Formula, System, Method, Remark, Result
2H-MoS₂, hydrogen interstitial defect, DD-RSH-CAM, a charge may not be stable; not checked against measurements, transition level below conduction band (+1/0) 0.45 eV; transition level below conduction band (0/-1) 0.22 eV
an O vacancy in amorphous In-Y oxide (In:Y = 5:1), mean over sites, r²SCAN, "a learned potential made the glass; not checked against measurements; the RPA puts such levels lower in energy; some of its traps are shallow in r2SCAN, and may ionise in a larger cell; leaves out sites that trap nothing; at some sites another trap is over 1 eV lower", "transition level below conduction band (+2/0) -0.54 eV; transition level below conduction band (+2/0, after any downhill hop at each charge) -0.65 eV; transition level below conduction band (+2/0, with both charges kept at one site) -0.21 eV"